DFT results

* CuSiF6·4H2O (P21/c, no. 14): r2SCAN+U+rVV10 Cu atomic magnetic moment μ(Cu) 0.78 Bohr magnetons
* VKP2O7 (P21/c, no. 14): r2SCAN+U shifted to the HSE06 gap principal refractive index at 589 nm (9° from a) 1.63, RI at 589 nm (along b) 1.67, refractive index at 589 nm nearly normal to the ab plane 1.69